DFT results

| Compound | Symmetry | Theory | Longitudinal wave speed c_L in a polycrystal [km s⁻¹] | Polycrystalline transverse sound velocity [km s⁻¹] | Debye temperature from elastic constants [K] |
|---|---|---|---|---|---|
| B3NP2 | Imm2 | PBEsol | 12.09 | 7.765 | 1198 |